Calculated properties

crystal & symmetry & theory & result \\
\hline
monoclinic C₅H₃AgN₆ & P2₁/c, no. 14 & r²SCAN+rVV10 & energy above the ground-state hull 315 meV atom⁻¹; cohesive energy 4.98 eV per atom; ρ 2.77 g/cm³ \\
Sc$_4$NiPt$_2$ & R-3m, no. 166 & r²SCAN & average QTAIM atomic volume of Sc 11.4 Å³; average QTAIM atomic volume of Ni 18.7 Å³; average QTAIM atomic volume of Pt 34.2 Å³ \\
Mg4Ga5Al2 & P2/m & r²SCAN & plasma energy 7.73 eV; root-mean-square Fermi velocity 10.5 ×10⁵ m/s; λ × ρ$_0$ 9.38 ×10⁻¹⁶ Ω m²; minimum plasma frequency 7.20 eV; Drude plasma energy (maximum over directions) 8.18 eV; ρ × λ (best axis) 8.30 ×10⁻¹⁶ Ω m² \\
NbCuGe & I4/mmm & r²SCAN & N_4d(E$_F$) of Nb in states/(eV·Nb atom) 0.47; N_3d(E$_F$) of Cu in states/(eV·Cu atom) 0.049; N_4s(E$_F$) of Ge in states/(eV·Ge atom) 0.014; N_4p(E$_F$) of Ge in states/(eV·Ge atom) 0.11 \\
C7H8N2OS2 & P-1 & HSE06 & computed electronic band gap 2.59 eV \\
LiUBr$_6$ & C2/c, no. 15 & r²SCAN+rVV10 & average volume per atom 31.0 Å3/atom \\
La$_3$Zn$_2$Sn$_2$ & Immm, no. 71 & r²SCAN & bulk modulus B 58 GPa \\
HfNb$_3$V$_8$ & P3m1, no. 156 & r²SCAN & average QTAIM atomic volume of Hf 15.2 Å³; average QTAIM atomic volume of Nb 17.6 Å³; average QTAIM atomic volume of V 14.4 Å³ \\
C$_{12}$H$_{11}$ClN$_4$O & P-1, no. 2 & r²SCAN+rVV10 & n(N 2p) per atom summed over filled states 3.6; barycentre of the filled part of the N 2p band referenced to the valence band edge E$_v$ -4.51 eV; n(Cl 3p) per atom summed over filled states 5.0; barycentre of the filled part of the Cl 3p band referenced to the valence band edge E$_v$ -3.39 eV \\
ZrTaFe$_2$ & P4/mmm, no. 123 & r²SCAN + spin-orbit coupling & magnetic anisotropy constant K 1.36 MJ/m³; anisotropy energy E$_{ani}$ 0.26 meV per magnetic atom \\
Zr$_5$Co$_2$Bi & I4/mcm, no. 140 & r²SCAN & average volume per atom 20.6 Å3/atom \\
BaScPt$_2$Al & I-4m2, no. 119 & r²SCAN & minimum Pt–Al interatomic distance 2.65 Å; minimum Sc–Pt interatomic distance 2.65 Å; minimum Ba–Pt interatomic distance 3.40 Å \\
BaSrAgZn & Amm2, no. 38 & r²SCAN & average volume per atom 34.1 Å3/atom \\
LaY$_2$ScSe$_6$ & R3, no. 146 & r²SCAN+rVV10 shifted to the HSE06 gap & long-wavelength index of refraction 2.55; high-frequency dielectric constant 6.49; n(589 nm) 2.78; long-wavelength birefringence 0.021; Δn at 589 nm 0.015; constringence 7.7 \\
PdTe & Fm-3m, no. 225 & r²SCAN & average QTAIM atomic volume of Pd 18.5 Å³; average QTAIM atomic volume of Te 24.7 Å³ \\
Cr$_3$PdN & P-4m2, no. 115 & r²SCAN & maximum sphere-projected spin moment 2.60 Bohr magnetons \\